Calculated properties

Calculations on an ordered monolayer of the phosphonic acid C6H7O3P (R-PO(OH)2 → RPO3H* + H*, R = phenyl, H* on a surface anion) on adsorbate-free rutile-type GeO2(110) (4.2 molecules per nm², 3 per cell) with rev-vdW-DF2 (remark: sensitive to the slab's thickness; not every molecule is bonded to the surface; protons moved, so the layer isn't quite the equation's product) yield a ⟨N_bonds⟩ (molecule–surface) of 1.33 per molecule and an average adsorbate–substrate bond length d(O–Ge) of 1.98 Å.